HSE03 predicts that GeSi3O8 in C2 has a calculated E_g of 6.44 eV.
DFT-PBE gives wurtzite aluminium nitride in P63mc a calculated E_g of 4.19 eV. Experimentally, it has a band gap of 6.2 eV (2H, 300 K).
DFT (LDA) gives SrMg2SnH8 in P-3m1 a calculated E_g of 0.49 eV.
HSE06@PBE predicts that In4GaP4As in Cm ((001)-plane biaxial strain: +1%) (remark: doubtful: the k-mesh, or the interpolation on it, may be too coarse) has a calculated E_g of 1.16 eV.
mBJ predicts that BiSb3Zr4O14 in R-3m has a calculated E_g of 2.90 eV.
DFT-PBE predicts that HfSi3C4 in P3m1 (at a pressure of 15 GPa) has a calculated E_g of 0.88 eV.
LAK gives LuGaAl2O6 in R3 ((10-10)-plane biaxial strain: +2.4%) a calculated E_g of 4.35 eV.
DFT (LDA) predicts that P4Te3 in R-3m has a calculated E_g of 0.00 eV.
WC predicts that Fe2Co6NiSi3 in I4/mmm has a calculated E_g of 0.00 eV.
WC gives FeCoS2 in R-3m a calculated E_g of 0.00 eV.
DFT-r2SCAN gives IrPtGe2 in Pmn21 (at a pressure of 6 GPa) a calculated E_g of 0.00 eV.
DFT (LDA) gives Sn6SSe5 in Amm2 (-3% (001) biaxial strain, out-of-plane dimension fixed) a calculated E_g of 0.00 eV.